First-principles data

When Zn(C₂H₅)₂ + HN(CH₃)₂ → Zn(N(CH₃)₂)(C₂H₅) + C₂H₆ (protonolysis, gas phase) is calculated with transition-state theory with Eckart tunneling on ωB97M-V//ωB97X-D3(BJ) (remark: this method missed its lab check on rates), the log10 of the high-pressure-limit rate constant (cm³ molecule⁻¹ s⁻¹) at 100 °C is -27.2, the log10 of the high-pressure-limit rate constant (cm³ molecule⁻¹ s⁻¹) at 200 °C is -24.7, the log10 of the high-pressure-limit rate constant (cm³ molecule⁻¹ s⁻¹) at 300 °C is -23.0 and the log10 of the high-pressure-limit rate constant (cm³ molecule⁻¹ s⁻¹) at 400 °C is -21.8.